At the DFT-PBEsol level, a neutral V_Si center in Fe5Al4Si (P4/mmm, No. 123) (40-atom cell) shows a mean outward shift of the defect site's first shell of neighbours of -0.043 Å and a largest shift of a host atom of 0.053 Å. At the SOGGA level, a neutral Cu_Pt center in Pt2NiCu5 (Pbam, No. 55) (32-atom cell) shows a density of states within about 0.4 eV of the Fermi level of 0.769 states/eV per atom. According to DFT-HSE06, a Zn_Al center in Al2SiTe (I-42d, No. 122) (1 in 16) has a computed widest gap near the Fermi level of 1.383 eV and a computed gap between filled and empty levels of 0.000 eV. According to BEEF-vdW, the Ir3Rh (100) surface (I4/mmm, No. 139) (9.5 Å film) has a density of states within about 0.2 eV of the Fermi level of 1.197 states/eV per atom. At the DFT-r2SCAN level, a neutral Ge_Ru center in WRu3Ge4 (R3, No. 146) (32-atom cell) shows a density of states within about 0.4 eV of the Fermi level of 0.517 states/eV per atom. At the LDA (VWN) level, IrRh (Pmmn) shows a density of states within about 0.2 eV of the Fermi level of 1.097 states/eV per atom. At the DFT-HSE06 level, a Ga_Sn center in zinc-blende Si0.5Sn0.5 (1 in 16) shows a computed widest gap near the Fermi level of 1.042 eV and a computed gap between filled and empty levels of 0.000 eV. According to DFT-r2SCAN, the Ti4C2PSe (11-20) surface (P-6m2, No. 187) (6.4 Å film) has a density of states within about 0.2 eV of the Fermi level of 0.506 states/eV per atom. According to HSE12, an Al_Ge center in Ti3Ge (I4/mmm, No. 139) (1 in 9) has a density of states within about 0.4 eV of the Fermi level of 0.542 states/eV per atom. At the DFT-r2SCAN level, a neutral V_N center (site 5 of 5) in Ga2B3N5 (Cm, No. 8) (30-atom cell) shows a mean outward shift of the defect site's first shell of neighbours of 0.203 Å and a largest shift of a host atom of 0.583 Å. According to DFT-PBEsol, Ti8Co6PdPt (P2/m, No. 10) (remark: doubtful) has a net magnetic moment of 0.1 μB/atom. At the MACE-MPA-0 (machine-learned potential) level, V5Ru6Si (Cmmm, No. 65) shows a shear modulus (Hill average) of 61.86 GPa, a Young's modulus (Hill average) of 170.9 GPa, a Poisson's ratio (Hill average) of 0.381, a longitudinal speed of sound in a polycrystal of 5.909 km/s, a transverse speed of sound in a polycrystal of 2.589 km/s and an elastic Debye temperature of 367.1 K. According to DFT-PBEsol, a Ga_Si center (9-fold site) in PdNi2Si4 (R-3m, No. 166) (1 in 16) has a density of states within about 0.4 eV of the Fermi level of 0.286 states/eV per atom. At the DFT-r2SCAN level, a neutral N interstitial in In4GaAlN6 (P3) (36-atom cell, from the pure elements) shows a formation energy of 3.3 eV. According to rev-vdW-DF2, the W5As4 (110) surface (I4/m, No. 87) (13.6 Å film) has a work function of 4.3 eV. At the r2SCAN+rVV10 level, a neutral Mg_Ni center in SrMg11Ni (C2/m, No. 12) (52-atom cell) shows a density of states within about 0.4 eV of the Fermi level of 0.497 states/eV per atom. According to DFT-PBEsol, Sr3SSe2 (Immm) has a bulk modulus of 48 GPa. According to r2SCAN+D3(BJ), an As_S center (site 5 of 6) in ZrNbSnS6 (P3m1, No. 156) (1 in 24) has a density of states within about 0.4 eV of the Fermi level of 0.313 states/eV per atom. At the DFT-r2SCAN level, a Co_Fe center in MnFeSi2 (P4/mmm, No. 123) (1 in 8) shows a substitution energy of -0.6 eV. At the WC level, a (010) film of CN (about 11 Å thick, with Ge for the outermost C) shows a computed band gap of 0.0 eV. At the vdW-DF-cx level, the Ag2Cu3 (101) surface (P4/nmm, No. 129) (11.3 Å film) (remark: doubtful: it includes the strain energy of another functional's geometry) shows a surface energy of 1.8 J/m2. According to DFT-HSE06, the (100) surface of CaNiCN (P4/nmm) (6.8 Å film) has a work function of 2.7 eV. At the DFT (LDA) level, In substituting for Sn in Au7Ag3Sn2 (P2/m) (1 in 4) (remark: doubtful: it includes the strain energy of another functional's geometry) shows a substitution energy of -0.2 eV. According to DFT-r2SCAN, a neutral V_La center (17-fold site) in La5Si3O (Fmmm, No. 69) (36-atom cell) has a density of states within about 0.4 eV of the Fermi level of 0.613 states/eV per atom.